Calculated properties

A neutral Co-on-Fe antisite (next to 2 Co and 6 Fe) in Fe8Co (I4/mmm) (27-atom cell, Fe-rich) was studied in MACE-MPA-0 (machine-learned potential), where its defect formation energy equals 0.13 eV.